Crystal; Case; Theory; Remark; Dopant formation energy with H2O and hexagonal La2O3 as sources and monoclinic ZrO2 as sink [eV per La]; Doping-induced change in the vacuum level difference (dopant-side surface minus opposite surface) [eV]
a free-standing (-111) film of 6 cation layers cut from monoclinic (P21/c) ZrO2; bare, doped with 1 La for Zr and 1 interstitial H per 44 Å² cell, dopants in the second cation layer; r2SCAN+rVV10; not checked against measurements; 0.635; 0.61